a-Al0.61Ba0.39OxNy (N/(N+O) = 0.17)
functional: r²SCAN+rVV10
remark: a learned potential made the glass
site-averaged Al Born charge: 2.45 e
site-averaged Ba Born charge: 2.65 e
site-averaged N Born charge: -2.29 e
site-averaged O Born charge: -2.07 e